{"compound": "TiAl3", "space_group": "I4/mmm", "system": "D022 structure, in tension along [100], other stresses relaxed", "method": "r2SCAN meta-GGA", "tensile modulus at low strain [GPa]": 167}
{"compound": "GeTe", "space_group": "R3m", "system": "polar rhombohedral structure, in tension along [2-1-10], other stresses relaxed", "method": "r2SCAN meta-GGA", "tensile modulus at low strain [GPa]": 65}
{"compound": "tetragonal SiO2", "space_group": "P4_2/mnm", "system": "rutile-type structure, in tension along [100], other stresses relaxed", "method": "r2SCAN meta-GGA", "tensile modulus at low strain [GPa]": 339}